First-principles data

Task: estimate the HSE06 result for Ba on Hf's site next to W on Hf's site in monoclinic HfO2 [P21/c] (remark: some electrons of Ba_Hf–W_Hf(-3) may be the host's own).
Answer: complex binding energy for Ba$_{Hf}^{2-}$ + W$_{Hf}^{-}$ ⇌ (Ba$_{Hf}$-W$_{Hf}$)$^{3-}$ (energy released on pairing) -0.38 eV